α-cristobalite SiO2(101) with 4.9 single silanols per nm², C atom (in CH3Cl3Mo; bonded to 3 H and Mo) of the adsorbed product of the step O-MoCl4* + AlMe3 → O-MoMeCl3* + AlMe2Cl (earlier: MoCl5 binds at O-H and loses Cl as HCl), coverage 0.61 per nm² by HSE06 ΔSCF on r2SCAN+rVV10 geometries (remark: its lab check passed, but had no case like this; the product may have lower forms) => BE(C 1s) relative to E_vac of the surface prior to adsorption (single-line experimental calibration) 290.20 eV